First-principles data

[DFT-PBEsol] tetragonal Mo4C in I41/amd: D(E) averaged from about 0.2 eV below to about 0.2 eV above EF = 0.749 states/eV per atom
[vdW-DF3-opt2] tetragonal LaSi2Al2 in I4/mmm, using the LaGa2Al2 cell parameters: D(E) averaged from about 0.2 eV below to about 0.2 eV above EF = 0.570 states/eV per atom
[r2SCAN+SOC] Sc4PAs3 in Cmmm, +1.5% uniaxial strain along [010]: D(E) averaged from about 0.2 eV below to about 0.2 eV above EF = 0.103 states/eV per atom, strain-induced change in total energy = 2.581 meV/atom, σ (uniaxial, tension positive) = 2.716 GPa
[DFT (r2SCAN)] tetragonal SrSn2Bi in P4/mmm: D(E) averaged from about 0.2 eV below to about 0.2 eV above EF = 0.560 states/eV per atom
[DFT-PBEsol] orthorhombic Ag2SnTe3 in Imm2: D(E) averaged from about 0.2 eV below to about 0.2 eV above EF = 0.156 states/eV per atom, VRH shear modulus G = 12.96 GPa, isotropic Young's modulus in the Voigt–Reuss–Hill (VRH) scheme = 35.51 GPa, ν_VRH = 0.370, longitudinal sound speed in the polycrystalline material = 3.201 km s⁻¹, polycrystalline transverse sound velocity = 1.454 km s⁻¹
[rev-vdW-DF2] Ni3Sn in I4/mmm, -2% biaxial strain in the (110) plane: D(E) averaged from about 0.2 eV below to about 0.2 eV above EF = 0.621 states/eV per atom, average band velocity magnitude at EF = 4.218 10⁵ m/s
[WC] hexagonal HfPdGe in P-6m2: D(E) averaged from about 0.2 eV below to about 0.2 eV above EF = 0.372 states/eV per atom, average band velocity magnitude at EF = 5.647 10⁵ m/s
[DFT-PBEsol] orthorhombic SrCaZnGa in Amm2: D(E) averaged from about 0.2 eV below to about 0.2 eV above EF = 0.746 states/eV per atom, average band velocity magnitude at EF = 3.691 10⁵ m/s, VRH shear modulus G = 17.01 GPa, isotropic Young's modulus in the Voigt–Reuss–Hill (VRH) scheme = 43.19 GPa, free-carrier plasma energy averaged over all directions = 3.228 eV, direction-averaged ρλ = 19.70 10⁻¹⁶ Ω m²
[r2SCAN+SOC] Be2Pb3S3Se2 in R-3m: D(E) averaged from about 0.2 eV below to about 0.2 eV above EF = 0.108 states/eV per atom
[DFT (LDA)] orthorhombic LaYCo in Immm, under 8 GPa (remark: doubtful: the average over energy may be far from the value at the Fermi level itself, and can even change the other way): D(E) averaged from about 0.2 eV below to about 0.2 eV above EF = 0.922 states/eV per atom
[hybrid DFT (HSE06)] tetragonal Rh5Zn in P4/mmm: D(E) averaged from about 0.2 eV below to about 0.2 eV above EF = 0.817 states/eV per atom, VRH shear modulus G = 126.9 GPa, isotropic Young's modulus in the Voigt–Reuss–Hill (VRH) scheme = 324.4 GPa, second-order elastic constant C11 = 448.6 GPa, second-order elastic constant C12 = 119.1 GPa, second-order elastic constant C13 = 181.9 GPa
[rev-vdW-DF2] SnTiSe2Te2 in P3m1: D(E) averaged from about 0.2 eV below to about 0.2 eV above EF = 0.433 states/eV per atom
[HISS] tetragonal V2CuAl in P4/mmm: D(E) averaged from about 0.2 eV below to about 0.2 eV above EF = 0.634 states/eV per atom, average band velocity magnitude at EF = 4.594 10⁵ m/s, VRH shear modulus G = 50.73 GPa, isotropic Young's modulus in the Voigt–Reuss–Hill (VRH) scheme = 138.7 GPa, second-order elastic constant C11 = 198.0 GPa, second-order elastic constant C12 = 192.6 GPa
[rSCAN] rhombohedral ordered Sn2.5Si0.5Pb2 in R3m: D(E) averaged from about 0.2 eV below to about 0.2 eV above EF = 0.180 states/eV per atom
[BEEF-vdW] tetragonal Ta2MoSi in P42/mmc: D(E) averaged from about 0.2 eV below to about 0.2 eV above EF = 0.469 states/eV per atom
[DFT-PBEsol] orthorhombic ordered Hf0.75Ti0.25C in Cmmm: D(E) averaged from about 0.2 eV below to about 0.2 eV above EF = 0.147 states/eV per atom, VRH shear modulus G = 187.9 GPa, isotropic Young's modulus in the Voigt–Reuss–Hill (VRH) scheme = 450.7 GPa, ν_VRH = 0.199, longitudinal sound speed in the polycrystalline material = 6.676 km s⁻¹, polycrystalline transverse sound velocity = 4.092 km s⁻¹